| Compound | Functional | d(O_ads–Rh_surf), shortest [Å] | d(C_ads–Rh_surf), shortest [Å] | Maximum O–C bond distance in the adsorbate [Å] |
|---|---|---|---|---|
| adsorbed CO2 on Rh(100) | rev-vdW-DF2 | 2.12 | 2.03 | 1.34 |